DFT results

| Compound | Symmetry | Case | Functional | Remark | Result |
|---|---|---|---|---|---|
| amorphous HfO2 on amorphous Al2O3 | - | O atom (bonded to 3 Al at 1.73 to 1.87 Å; 4.8 Å from the defect's centre; 4.2 Å into the amorphous Al2O3 from the interface) at an O vacancy (charge 0; 3.1 Å into the amorphous Al2O3 from the interface) in a stack | PBEsol ΔSCF on HSE06 geometries | atoms' shifts narrowly missed their lab check; one small model of the interface | O 1s core-level shift with respect to the mean binding energy in the interior of a-Al$_2$O$_3$ without the defect 0.13 eV; O 1s initial-state shift with respect to the average binding energy in the interior of the amorphous Al$_2$O$_3$ without the defect -0.10 eV; ΔBE(O 1s), final-state component, w.r.t. avg. BE inside defect-free a-Al$_2$O$_3$ 0.23 eV |
| oxygen vacancy with added NH near the interface of amorphous HfO$_2$ on monolayer WS$_2$ | - | z = 1.1 Å into amorphous HfO$_2$, with z = 0 at interface 1 | TASK | one site in one model; a metastable level in HSE06; the passivant doesn't stay bonded at the defect; the same calculation in HSE06 missed its lab check | E(+2/+1) − E$_v$, 1L-WS$_2$ 1.43 eV |
| an intermediate of the gas-phase ligand exchange Mo(CH2CHCH2)Cp(CO)2 + AlI3 → MoCpI(CO)2 + Al(CH2CHCH2)I2 | - | singlet, with both the old and the new bonds | PW6B95-D3(BJ)//ωB97X-D3(BJ) | not checked against measurements | H$_{rel}$ (298 K, separated reactants as zero) -41.7 kJ/mol |
| α-cristobalite SiO2(101) with 4.9 single silanols per nm² | - | band of the O-H stretch of OH bonded to Hf (the highest in wavenumber of 3 such; one mode per cell) at the reacting site before the step Hf-O-H* + ZnEt2 → Hf-O-ZnEt* + C2H6 (earlier: HfCl4 binds at O-H and loses Cl as HCl, then H2O replaces the grafted group's Cl with OH, releasing HCl (three times)), 1.6 nm² cell | rev-vdW-DF2 | not checked against measurements | out-of-plane IR intensity per cell 99 km/mol |
| NiCl$_2$ on Ni/Si-terminated NiSi(111) in the presence of preadsorbed chlorine (6.9 × 10¹⁴ atoms/cm²) | - | lateral cell area: 1.16 nm² | RPBE//rev-vdW-DF2 | the same calculation in rev-vdW-DF2 missed its lab check on clean surfaces; the layer rearranges into a higher form than its reference, and a lower one may exist | adsorption energy (negative values indicate binding) -0.79 eV |
| a-GaZnO (Ga:Zn = 5:1) | - | O atom (neighbours Ga at 1.84 Å (which has 4 O), Ga at 1.91 Å (5 O), Ga at 1.98 Å (5 O)), pristine structure from quench run 5 | r²SCAN ΔSCF | not checked against measurements; a learned potential made the glass | E$_B$(O 1s) − ⟨E$_B$(O 1s, defect-free film)⟩ -0.18 eV |
| zinc-blende GaAs | F-43m | N on As's site next to a vacancy of As, net spin 1 μB at charge 0 and 0 μB at charge -1, in a metastable form at charge 0 | hybrid DFT (HSE06) | one charge is never the lowest (negative U); from an extrapolated curve; such values missed their lab check | reorganization energy in charge state 0, from the optimized geometry of charge state -1 0.55 eV |
| amorphous Ta2O5 | - | reaction Ta-O + CH3OH → Ta-OCH3 + H-O of one molecule with one Ta-O bond, at one 1.84 Å bond picked as typical, with the attacked Ta bonded to 6 O, and the leaving O to 2 Ta at an angle of 145° to the bond | PBE0-D3(BJ) on r²SCAN+rVV10 geometries | barely checked against measurements; a learned potential made the glass; other bonds change too; probably about 0.2 eV too low, to judge by coupled cluster on molecules; the search is unsure in glasses with a metal; the attacked bond doesn't fully break; includes a lasting rearrangement of the glass; a higher saddle may lie on the way; the search may have missed a lower form | barrier height ΔE‡ relative to the infinitely separated molecule and glass 1.95 eV |